First-principles data

Crystal, System, Theory, Remark, Result
a-SiO2 (4.1 OH/nm²), "band of the antisymmetric C-H stretch of CH2 bonded to C and Si (mixed with the antisymmetric C-H stretch of CH2 bonded to two C; one mode per cell) at the reacting site after the step O-H* + Si(nPr)(OMe)3 → O-Si(nPr)(OMe)2* + MeOH, cell area 1.5 nm²", rev-vdW-DF2, "one small patch, and a learned potential made the glass; the product may have lower forms", mean length of the stretching bonds 1.107 Å
a-Ta2O5 (4.7 OH/nm²), "band of the O-H stretch of OH bonded to two Ta (the lower in wavenumber of 2 such; one mode per cell), cell area 1.3 nm²", r2SCAN+rVV10, "one small patch, and a learned potential made the glass", mean length of the stretching bonds 0.966 Å; Cartesian force constant between the bond's two atoms (along the bond) 47.4 eV/Å²